Computed values

| Compound | Case | Theory | Remark | Quadrupole coupling C_Q of ¹⁷O [MHz] | Field-gradient asymmetry η |
|---|---|---|---|---|---|
| amorphous phase of InGaZnO<sub>4</sub> (3 K/ps quench) | O atom (neighbours Zn at 1.99 Å (which has 4 O), Zn at 2.04 Å (4 O), Zn at 2.08 Å (5 O), In at 2.20 Å (6 O); 2.51 Å from the defect) at interstitial H (charge -1; as H on metal; nearest metals Zn at 1.6 Å, Zn at 1.9 Å, In at 2.5 Å, Zn at 2.7 Å and In at 2.8 Å) | LAK on r2SCAN geometries | such values missed their lab check; a learned potential made the glass; usually not the lowest form at this charge; includes a lasting rearrangement of the glass | 2.37 | 0.76 |